Bi3GaTa11NbO36 (P1) was studied in r2SCANh, where its density ρ equals 8.68 g cm⁻³ and its formation energy ΔE_cp relative to the most competing phases equals 64 meV/atom.
Within DFT (r2SCAN), trigonal La2Te3O12 (P-3m1, #164) is found to have a density ρ of 4.92 g cm⁻³, a formation energy ΔE_cp relative to the most competing phases of -10 meV/atom and an atomisation energy per atom of 4.77 eV/atom.
tetragonal Sc3AlTe4Se2 (I4_1/amd, #141) was studied in r2SCAN+rVV10, where its density ρ equals 4.90 g cm⁻³, its formation energy ΔE_cp relative to the most competing phases equals 57 meV/atom and its atomisation energy per atom equals 4.50 eV/atom.
tetragonal K2SrAl4Si4 (I4/mmm, #139) was studied in DFT (r2SCAN), where its density ρ equals 2.54 g cm⁻³, its formation energy ΔE_cp relative to the most competing phases equals 38 meV/atom, its atomisation energy per atom equals 3.53 eV/atom and its electronic DOS g(E_F) equals 0.22 per eV per atom.
monoclinic KBa2IrO6 (P2_1/c, #14) was studied in r2SCAN+rVV10, where its density ρ equals 6.26 g cm⁻³, its formation energy ΔE_cp relative to the most competing phases equals 12 meV/atom and its atomisation energy per atom equals 4.96 eV/atom.
Hf2CuSi2PSe (P4/nmm) was studied in r2SCAN+rVV10, where its density ρ equals 8.57 g cm⁻³, its formation energy ΔE_cp relative to the most competing phases equals 13 meV/atom, its atomisation energy per atom equals 5.69 eV/atom and its electronic DOS g(E_F) equals 0.12 per eV per atom.
trigonal Hf2TiNb4C5 (P3m1, #156) was studied in DFT (r2SCAN), where its density ρ equals 8.97 g cm⁻³, its formation energy ΔE_cp relative to the most competing phases equals 11 meV/atom, its atomisation energy per atom equals 7.58 eV/atom and its electronic DOS g(E_F) equals 0.22 per eV per atom.
tetragonal Cr3ZnN (P-4m2, #115) was studied in DFT (r2SCAN), where its density ρ equals 6.24 g cm⁻³, its formation energy ΔE_cp relative to the most competing phases equals 73 meV/atom, its atomisation energy per atom equals 3.65 eV/atom and its electronic DOS g(E_F) equals 0.29 per eV per atom.
Within DFT (r2SCAN), rhombohedral Ta3Cu2C2 (R-3m, #166) is found to have a density ρ of 12.79 g cm⁻³, an atomisation energy per atom of 7.02 eV/atom and an electronic DOS g(E_F) of 0.465 per eV per atom.
Within DFT (r2SCAN), orthorhombic Hf4AsN4Te (Cmmm, #65) is found to have a density ρ of 9.48 g cm⁻³, an atomisation energy per atom of 6.45 eV/atom and an electronic DOS g(E_F) of 0.10 per eV per atom.
hexagonal RbTa7Mo2N10 (P-6m2, #187) was studied in r2SCAN+rVV10, where its density ρ equals 12.64 g cm⁻³, its formation energy ΔE_cp relative to the most competing phases equals 57 meV/atom, its atomisation energy per atom equals 7.11 eV/atom and its electronic DOS g(E_F) equals 0.06 per eV per atom.
Within DFT (r2SCAN), orthorhombic Rb5AgP2 (Immm, #71) is found to have a density ρ of 3.18 g cm⁻³, a formation energy ΔE_cp relative to the most competing phases of 200 meV/atom and an atomisation energy per atom of 1.83 eV/atom.
Within DFT (r2SCAN), monoclinic Sc16Ni15 (Pm, #6) (no spin) is found to have a density ρ of 5.13 g cm⁻³, an atomisation energy per atom of 4.75 eV/atom and an electronic DOS g(E_F) of 0.707 per eV per atom.
hexagonal uranium trialuminide (P6_3/mmc, #194) was studied in DFT (r2SCAN), where its density ρ equals 6.73 g cm⁻³, its formation energy ΔE_cp relative to the most competing phases equals 24 meV/atom, its atomisation energy per atom equals 4.32 eV/atom and its electronic DOS g(E_F) equals 0.72 per eV per atom. As measured, UAl3 (AuCu3 type, Pm-3m) has a density of 6.7 g/cm³ (X-ray density).
MgZnTe2 (I-42d) was studied in r2SCAN+rVV10, where its density ρ equals 4.66 g cm⁻³, its formation energy ΔE_cp relative to the most competing phases equals 16 meV/atom and its atomisation energy per atom equals 2.89 eV/atom.
orthorhombic MgV10Cu7 (Amm2, #38) was studied in DFT (r2SCAN), where its density ρ equals 7.06 g cm⁻³, its formation energy ΔE_cp relative to the most competing phases equals 37 meV/atom, its atomisation energy per atom equals 4.19 eV/atom and its electronic DOS g(E_F) equals 0.88 per eV per atom.
Within r2SCAN+U, triclinic Fe2Cr3O12 (P-1, #2) is found to have a density ρ of 3.34 g cm⁻³ and a formation energy ΔE_cp relative to the most competing phases of 18 meV/atom.
Within r2SCAN+rVV10, Bi3SbS6 (Pmc21) is found to have a density ρ of 6.24 g cm⁻³, a formation energy ΔE_cp relative to the most competing phases of 5 meV/atom and an atomisation energy per atom of 3.30 eV/atom.
Within DFT (r2SCAN), Mn2GeS4 (I-4) is found to have a density ρ of 3.37 g cm⁻³, a formation energy ΔE_cp relative to the most competing phases of 18 meV/atom and an atomisation energy per atom of 3.96 eV/atom. As measured, Mn2GeS4 (olivine, Pnma) has a density of 3.59 g/cm³ (X-ray density).
cubic CuGe2 (Fm-3m, #225) was studied in DFT (r2SCAN), where its density ρ equals 6.84 g cm⁻³, its formation energy ΔE_cp relative to the most competing phases equals 203 meV/atom, its atomisation energy per atom equals 3.67 eV/atom and its electronic DOS g(E_F) equals 0.35 per eV per atom.
trigonal LiGdMg10Se12 (P3m1, #156) was studied in DFT (r2SCAN), where its density ρ equals 4.46 g cm⁻³ and its formation energy ΔE_cp relative to the most competing phases equals 183 meV/atom.
Within r2SCAN+rVV10, rhombohedral BaSrO2 (R-3m, #166) is found to have a density ρ of 5.64 g cm⁻³, a formation energy ΔE_cp relative to the most competing phases of 22 meV/atom and an atomisation energy per atom of 5.38 eV/atom.
Within DFT (r2SCAN), tetragonal KBiO(SO4) (I-4, #82) is found to have a density ρ of 3.69 g cm⁻³, a formation energy ΔE_cp relative to the most competing phases of 100 meV/atom and an atomisation energy per atom of 4.14 eV/atom.
Within DFT (r2SCAN), monoclinic NiPt4Te4 (P2/m, #10) is found to have a density ρ of 11.88 g cm⁻³, a formation energy ΔE_cp relative to the most competing phases of 55 meV/atom, an atomisation energy per atom of 4.35 eV/atom and an electronic DOS g(E_F) of 0.51 per eV per atom.
Within r2SCAN+rVV10, hexagonal RbHf2TaN4 (P-6m2, #187) is found to have a density ρ of 10.78 g cm⁻³, a formation energy ΔE_cp relative to the most competing phases of 43 meV/atom and an atomisation energy per atom of 6.75 eV/atom.
K3Ir5In2Sn8 (P-3m1) (no spin) was studied in r2SCAN+rVV10, where its density ρ equals 7.34 g cm⁻³, its atomisation energy per atom equals 4.34 eV/atom and its electronic DOS g(E_F) equals 0.541 per eV per atom.
orthorhombic Ti3MoN4 (Cmmm, #65) was studied in DFT (r2SCAN), where its density ρ equals 6.38 g cm⁻³, its formation energy ΔE_cp relative to the most competing phases equals 64 meV/atom, its atomisation energy per atom equals 6.38 eV/atom and its electronic DOS g(E_F) equals 0.40 per eV per atom.
Within DFT (r2SCAN), CaCoSi2 (R-3m) is found to have a density ρ of 3.76 g cm⁻³, a formation energy ΔE_cp relative to the most competing phases of 54 meV/atom, an atomisation energy per atom of 4.53 eV/atom and an electronic DOS g(E_F) of 0.48 per eV per atom.
Within DFT (r2SCAN), orthorhombic Ni5Ga2C (Cmm2, #35) is found to have a density ρ of 8.51 g cm⁻³, a formation energy ΔE_cp relative to the most competing phases of 106 meV/atom, an atomisation energy per atom of 4.73 eV/atom and an electronic DOS g(E_F) of 0.55 per eV per atom.
Within hybrid DFT (HSE06), tetragonal Zr2CuAu3In2 (P-4m2, #115) is found to have a density ρ of 11.82 g cm⁻³.
Within DFT (r2SCAN), rhombohedral K3AuO2 (R-3c, #167) is found to have a density ρ of 4.38 g cm⁻³ and an atomisation energy per atom of 3.07 eV/atom.
triclinic Al7IrW12O48 (P1, #1) was studied in DFT (r2SCAN), where its density ρ equals 5.24 g cm⁻³, its formation energy ΔE_cp relative to the most competing phases equals 85 meV/atom and its atomisation energy per atom equals 6.32 eV/atom.